Computed values

ordered Hf<sub>0.5</sub>Zr<sub>0.5</sub>O<sub>2</sub> (space group No. 7), (Si<sub>Hf</sub> + Si<sub>Hf</sub>) complex, polar orthorhombic phase, Hf and Zr in alternate (001) planes, charge +1, spin 1/2, about C1 symmetry, nucleus: Zr with 7 O at 2.05 to 2.66 Å, 2.66 Å from the atom with the most spin
functional: r2SCAN on HSE06 geometries
remark: a lower, rearranged state exists; the isotropic part lacks core polarization; in a test radical the isotropic part was over 25% off the all-electron value
anisotropic component (A∥ − A<sub>iso</sub>)/2 of the ⁹¹Zr hyperfine tensor: 0.24 MHz

amorphous Ga-Zn oxide (Ga:Zn = 2:1), O atom (bonded to 3 Ga and 1 Zn; 3.48 Å from the defect) at interstitial H (charge +1; as a hydroxyl; nearest metals Ga at 2.5 Å, Ga at 2.6 Å, Ga at 2.7 Å, Zn at 2.9 Å and Ga at 2.9 Å)
functional: r2SCAN
remark: not checked against measurements; a learned potential made the glass; includes a lasting rearrangement of the glass; without the cell's charged background, about 0.2 eV higher per unit of positive charge; with the core hole its sign may differ
ΔE<sub>B</sub>(O 1s, initial state) with respect to the pristine-film O average: 0.17 eV
initial-state chemical shift of the O 1s XPS binding energy from the same atom's defect-free value: -0.08 eV

amorphous In-Ga oxide (In:Ga = 1:5), In atom (neighbours O at 2.15, 2.15, 2.18, 2.20, 2.26 and 2.41 Å; nearest metal Ga at 2.98 Å; 4.31 Å from the defect) at an O vacancy holding one H (charge 0; as H on metal; the missing O was bonded to 4 Ga; nearest metals Ga at 1.9 Å, Ga at 2.1 Å, Ga at 2.5 Å, Ga at 2.5 Å and Ga at 2.6 Å)
functional: LAK on r2SCAN geometries
remark: not checked against measurements; a learned potential made the glass; it may ionize in a larger cell; the isotropic part lacks core polarization; this form is never the stable one in HSE06
¹¹⁵In hyperfine tensor average (A<sub>xx</sub> + A<sub>yy</sub> + A<sub>zz</sub>)/3: 150 MHz
smallest-magnitude eigenvalue of the In-115 hyperfine matrix: 146 MHz
¹¹⁵In A-tensor principal value (middle by absolute value): 147 MHz
largest-magnitude principal value of the ¹¹⁵In hyperfine tensor: 157 MHz

one Nb atom on free-standing monolayer 1H-MoS2 with Nb in place of one Mo, where it lands, in a periodic sheet of 81 atoms
functional: r2SCAN+rVV10
highest occupied molecular orbital (HOMO) energy with respect to the vacuum on the atom's side of the sheet: -4.35 eV
E<sub>LUMO</sub> vs. vacuum level on the side with the atom: -4.05 eV